Compound  Symmetry  Case  Theory  Result
Ga₃SbAs₂  Imm2  -  DFT (PBEsol)  Voigt–Reuss–Hill shear modulus 38.24 GPa; isotropic Young's modulus in the Voigt–Reuss–Hill (VRH) scheme 95.10 GPa
ordered In₀.₅Ga₀.₅N  Cm  -  PET-OMAD-S (machine-learned potential)  Voigt–Reuss–Hill shear modulus 70.78 GPa; isotropic Young's modulus in the Voigt–Reuss–Hill (VRH) scheme 183.7 GPa
niobium monophosphide (NbP)  P-6m2  -  PET-OMAD-S (machine-learned potential)  Voigt–Reuss–Hill shear modulus 101.1 GPa; isotropic Young's modulus in the Voigt–Reuss–Hill (VRH) scheme 254.4 GPa; elastic modulus C11 240.7 GPa; elastic modulus C12 106.0 GPa; elastic modulus C13 144.5 GPa; elastic modulus C33 355.1 GPa
GeSc₂Se₂Te₂  P1  -  PET-OMat-S (machine-learned potential)  Voigt–Reuss–Hill shear modulus 19.77 GPa; isotropic Young's modulus in the Voigt–Reuss–Hill (VRH) scheme 46.99 GPa; frequency of the highest optical mode at Γ in the computed cell 253.8 cm⁻¹; energy relative to the Imm2 ordering 22.29 meV/atom
zinc-blende yttrium(III) nitride  -  -  DFT (PBE)  Voigt–Reuss–Hill shear modulus 32.93 GPa; isotropic Young's modulus in the Voigt–Reuss–Hill (VRH) scheme 89.97 GPa; energy relative to the rock-salt phase 249.1 meV/atom; Poisson's ratio (Hill) 0.366; longitudinal acoustic velocity (polycrystalline average) 5.790 km/s
Ru3Co3Ni  R3m  -  MACE-MPA-0 (machine-learned potential)  Voigt–Reuss–Hill shear modulus 130.4 GPa; isotropic Young's modulus in the Voigt–Reuss–Hill (VRH) scheme 329.0 GPa; elastic modulus C11 456.7 GPa; elastic modulus C12 157.2 GPa; elastic modulus C13 113.8 GPa; elastic modulus C33 396.3 GPa
AlInC₃N₆  R3c  -  MACE-MPA-0 (machine-learned potential)  Voigt–Reuss–Hill shear modulus 43.05 GPa; isotropic Young's modulus in the Voigt–Reuss–Hill (VRH) scheme 113.2 GPa; elastic modulus C11 140.0 GPa; elastic modulus C12 61.71 GPa; elastic modulus C13 55.89 GPa; elastic modulus C33 353.2 GPa
HfSnS₄  P-3m1  lattice parameters set to HfSnSe₄ values  optB88-vdW  Voigt–Reuss–Hill shear modulus 14.09 GPa; isotropic Young's modulus in the Voigt–Reuss–Hill (VRH) scheme 31.37 GPa; elastic modulus C11 90.92 GPa; elastic modulus C12 12.89 GPa; elastic modulus C13 -1.13 GPa